DFT results

Task: estimate the MACE-MPA-0 (machine-learned potential) result for CoAgSe$_2$ [I$\bar{4}$2d].
Answer: VRH shear modulus G 9.10 GPa, Young's modulus E in the Hill approximation 25.82 GPa, polycrystalline Poisson's ratio ν (Hill average) 0.419, longitudinal acoustic velocity (polycrystalline average) 3.321 km/s, polycrystalline shear wave velocity 1.240 km/s and Θ$_D$ (elastic) 147.8 K

Task: estimate the PBEsol result for Al$_2$InP$_2$Sb [Cm].
Answer: VRH shear modulus G 34.90 GPa, Young's modulus E in the Hill approximation 89.35 GPa, polycrystalline Poisson's ratio ν (Hill average) 0.280, estimated Vickers hardness (empirical correlation) 5.270 GPa and longitudinal acoustic velocity (polycrystalline average) 5.370 km/s

Task: estimate the PBEsol result for CsAcSSe [R3m].
Answer: VRH shear modulus G 15.22 GPa, Young's modulus E in the Hill approximation 39.42 GPa, elastic modulus C$_{11}$ 60.07 GPa, elastic modulus C$_{12}$ 23.37 GPa and elastic modulus C$_{13}$ 17.16 GPa

Task: estimate the MACE-MPA-0 (machine-learned potential) result for AgW$_5$ [Cmmm].
Answer: VRH shear modulus G 65.49 GPa, Young's modulus E in the Hill approximation 180.5 GPa, polycrystalline Poisson's ratio ν (Hill average) 0.378, longitudinal acoustic velocity (polycrystalline average) 4.382 km/s, polycrystalline shear wave velocity 1.938 km/s and Θ$_D$ (elastic) 256.9 K

Task: estimate the PET-OMat-S (machine-learned potential) result for BaSrRhNiO6 [F-43m].
Answer: VRH shear modulus G 61.80 GPa, Young's modulus E in the Hill approximation 158.6 GPa, elastic modulus C$_{11}$ 194.3 GPa, elastic modulus C$_{12}$ 85.51 GPa, elastic modulus C$_{44}$ 67.29 GPa and polycrystalline Poisson's ratio ν (Hill average) 0.283

Q: What does PET-OMat-S (machine-learned potential) give for Al$_2$GaBSb$_4$ [R3m]?
A: The VRH shear modulus G is 30.05 GPa, the Young's modulus E in the Hill approximation is 75.94 GPa, the elastic modulus C$_{11}$ is 93.21 GPa, the elastic modulus C$_{12}$ is 32.90 GPa, the elastic modulus C$_{13}$ is 29.33 GPa and the elastic modulus C$_{33}$ is 113.4 GPa.

Task: estimate the PET-OMAD-S (machine-learned potential) result for In$_6$N$_4$PAs [P3m1].
Answer: VRH shear modulus G 31.85 GPa, Young's modulus E in the Hill approximation 85.71 GPa, elastic modulus C$_{11}$ 130.0 GPa, elastic modulus C$_{12}$ 73.61 GPa, elastic modulus C$_{13}$ 65.89 GPa and elastic modulus C$_{33}$ 165.8 GPa

Q: What does PET-MAD-S 1.6+D3(BJ) (machine-learned potential) give for ZnCdGeSe$_4$ [I$\bar{4}$]?
A: The VRH shear modulus G is 20.20 GPa, the Young's modulus E in the Hill approximation is 52.13 GPa, the elastic modulus C$_{11}$ is 63.78 GPa, the elastic modulus C$_{12}$ is 44.71 GPa, the elastic modulus C$_{13}$ is 27.79 GPa and the elastic modulus C$_{33}$ is 52.56 GPa.

Task: estimate the PET-OMat-S (machine-learned potential) result for YInSe2 [R-3m].
Answer: VRH shear modulus G 21.84 GPa, Young's modulus E in the Hill approximation 54.68 GPa, elastic modulus C$_{11}$ 67.03 GPa, elastic modulus C$_{12}$ 17.45 GPa, elastic modulus C$_{13}$ 23.53 GPa and elastic modulus C$_{33}$ 67.61 GPa

Q: What does PBEsol give for InYKCsCl$_6$ [R3]?
A: The VRH shear modulus G is 4.39 GPa, the Young's modulus E in the Hill approximation is 12.09 GPa, the elastic modulus C$_{11}$ is 28.66 GPa, the elastic modulus C$_{12}$ is 17.92 GPa and the elastic modulus C$_{13}$ is 12.08 GPa.

Q: What does PET-MAD-S 1.6 (machine-learned potential) give for Mg₂Zn₄TeSSe₄ [C2/m]?
A: The VRH shear modulus G is 37.20 GPa, the Young's modulus E in the Hill approximation is 94.54 GPa, the polycrystalline Poisson's ratio ν (Hill average) is 0.271, the longitudinal acoustic velocity (polycrystalline average) is 4.651 km/s, the polycrystalline shear wave velocity is 2.607 km/s and the Θ$_D$ (elastic) is 319.0 K.

Task: estimate the PET-MAD-S 1.6 (machine-learned potential) result for Cd$_3$Hg$_3$SeTe$_5$ [P3m1].
Answer: VRH shear modulus G 12.04 GPa, Young's modulus E in the Hill approximation 32.77 GPa, elastic modulus C$_{11}$ 55.96 GPa, elastic modulus C$_{12}$ 32.83 GPa, elastic modulus C$_{13}$ 26.67 GPa and elastic modulus C$_{33}$ 70.17 GPa

Q: What does PET-OMat-S (machine-learned potential) give for Cd$_2$Mg$_2$S$_3$Se [R3m]?
A: The VRH shear modulus G is 17.49 GPa, the Young's modulus E in the Hill approximation is 47.09 GPa, the elastic modulus C$_{11}$ is 79.53 GPa, the elastic modulus C$_{12}$ is 39.34 GPa, the elastic modulus C$_{13}$ is 34.13 GPa and the elastic modulus C$_{33}$ is 84.80 GPa.

Task: estimate the PET-OMAD-S (machine-learned potential) result for ZnPdRhAl [F$\bar{4}$3m].
Answer: VRH shear modulus G 42.53 GPa, Young's modulus E in the Hill approximation 118.0 GPa, elastic modulus C$_{11}$ 187.1 GPa, elastic modulus C$_{12}$ 166.8 GPa, elastic modulus C$_{44}$ 98.54 GPa and polycrystalline Poisson's ratio ν (Hill average) 0.387

Q: What does PET-OMAD-S (machine-learned potential) give for Ti2AuAgAl2 [P-6m2]?
A: The VRH shear modulus G is 54.15 GPa, the Young's modulus E in the Hill approximation is 141.9 GPa, the elastic modulus C$_{11}$ is 229.3 GPa, the elastic modulus C$_{12}$ is 98.48 GPa, the elastic modulus C$_{13}$ is 79.26 GPa and the elastic modulus C$_{33}$ is 168.1 GPa.

Q: What does PET-OMat-S (machine-learned potential) give for Au$_2$Mo$_3$V$_3$ [R32]?
A: The VRH shear modulus G is 64.16 GPa, the Young's modulus E in the Hill approximation is 174.9 GPa, the elastic modulus C$_{11}$ is 296.2 GPa, the elastic modulus C$_{12}$ is 172.1 GPa, the elastic modulus C$_{13}$ is 175.8 GPa and the elastic modulus C$_{33}$ is 279.5 GPa.

Q: What does PET-OMAD-S (machine-learned potential) give for Al$_2$SrAs$_2$ [P6$_3$/mmc]?
A: The VRH shear modulus G is 39.58 GPa, the Young's modulus E in the Hill approximation is 96.23 GPa, the elastic modulus C$_{11}$ is 110.6 GPa, the elastic modulus C$_{12}$ is 32.03 GPa, the elastic modulus C$_{13}$ is 29.51 GPa and the elastic modulus C$_{33}$ is 104.9 GPa.

Q: What does PET-MAD-S 1.6 (machine-learned potential) give for Zn$_3$Cd$_2$Se$_2$Te$_3$ [R3m]?
A: The VRH shear modulus G is 20.13 GPa, the Young's modulus E in the Hill approximation is 52.68 GPa, the elastic modulus C$_{11}$ is 75.16 GPa, the elastic modulus C$_{12}$ is 30.90 GPa, the elastic modulus C$_{13}$ is 28.10 GPa and the elastic modulus C$_{33}$ is 89.63 GPa.

Task: estimate the PBEsol result for Ga$_6$Sr$_4$O$_{12}$Te [I$\bar{4}$3m].
Answer: VRH shear modulus G 19.36 GPa, Young's modulus E in the Hill approximation 53.65 GPa, elastic modulus C$_{11}$ 95.35 GPa, elastic modulus C$_{12}$ 69.80 GPa and elastic modulus C$_{44}$ 25.57 GPa

Task: estimate the PBEsol result for GaKRbF$_5$ [Pmmm].
Answer: VRH shear modulus G 12.42 GPa, Young's modulus E in the Hill approximation 32.03 GPa, polycrystalline Poisson's ratio ν (Hill average) 0.289, longitudinal acoustic velocity (polycrystalline average) 3.528 km/s and polycrystalline shear wave velocity 1.922 km/s

Task: estimate the MACE-MPA-0 (machine-learned potential) result for ZnBa$_2$O$_2$BrCl [Cm].
Answer: VRH shear modulus G 11.93 GPa, Young's modulus E in the Hill approximation 31.78 GPa, highest phonon frequency at q = 0 for the cell used in the calculation 676.6 cm⁻¹, enthalpy of mixing ΔH$_{mix}$ from the C2/m end members Ba$_2$ZnO$_2$Cl$_2$ and Ba$_2$ZnO$_2$Br$_2$ 2.095 meV/atom, polycrystalline Poisson's ratio ν (Hill average) 0.332 and longitudinal acoustic velocity (polycrystalline average) 3.222 km/s

Task: estimate the PET-MAD-S 1.6 (machine-learned potential) result for CdBe$_3$Se$_2$Te$_2$ [R3m].
Answer: VRH shear modulus G 32.10 GPa, Young's modulus E in the Hill approximation 80.80 GPa, elastic modulus C$_{11}$ 99.34 GPa, elastic modulus C$_{12}$ 32.08 GPa, elastic modulus C$_{13}$ 27.93 GPa and elastic modulus C$_{33}$ 129.8 GPa

Q: What does PET-OMat-S (machine-learned potential) give for InCu$_2$Sr$_2$Si [P4mm]?
A: The VRH shear modulus G is 21.10 GPa, the Young's modulus E in the Hill approximation is 53.88 GPa, the elastic modulus C$_{11}$ is 84.65 GPa, the elastic modulus C$_{12}$ is 19.15 GPa, the elastic modulus C$_{13}$ is 27.03 GPa and the elastic modulus C$_{33}$ is 52.48 GPa.

Q: What does MACE-MPA-0 (machine-learned potential) give for AlAu$_3$In$_3$As$_7$ [R3m]?
A: The VRH shear modulus G is 14.18 GPa, the Young's modulus E in the Hill approximation is 39.32 GPa, the elastic modulus C$_{11}$ is 85.70 GPa, the elastic modulus C$_{12}$ is 49.30 GPa, the elastic modulus C$_{13}$ is 41.29 GPa and the elastic modulus C$_{33}$ is 83.34 GPa.